Simulation summary

We ran rev-vdW-DF2 on H₂O/Ir(111) (methylcyclopentadienyl precoverage 1.9 nm⁻²) (in-plane cell area 1.61 nm²) (remark: this method missed its lab check on clean surfaces; the clean surface's cell may differ in width; it binds differently on the clean surface) and found that its ΔE_ads relative to the clean surface (positive = weaker adsorption) is 0.11 eV.
We ran r2SCAN+rVV10//rev-vdW-DF2 on Zn(C₂H₅)₂* on N(CH₃)₂-precovered Mo(110), 3.6 N(CH₃)₂ nm⁻² (in-plane cell area 1.12 nm²) (remark: the same calculation in rev-vdW-DF2 missed its lab check on clean surfaces; the layer rearranges into a higher form than its reference, and a lower one may exist; an adsorbed state may be short-lived; it may split as it lands) and found that its ΔE_ads relative to the clean surface (positive = weaker adsorption) is 1.18 eV.